r2SCAN meta-GGA run on As2CaLaPt2 (No. 164) finished: per-atom electron population of the occupied As(4s) states = 1.6, DOS-weighted average of E − EF over occupied As 4s states = -11.37 eV, per-atom electron population of the occupied As(4p) states = 3.9, DOS-weighted average of E − EF over occupied As 4p states = -3.30 eV